Computed values

hexagonal AlN in P6_3mc (wurtzite, (11-20)[0001] shear, all other stress components relaxed) was studied in r2SCAN meta-GGA, where its distance between the Al-N neighbours that the load stretches most (at 17.5% shear strain) equals 1.943 Å, its distance between the Al-N neighbours that the load stretches most (at 21% shear strain) equals 1.959 Å and its distance between the Al-N neighbours that the load stretches most (at 24.5% shear strain) equals 1.977 Å.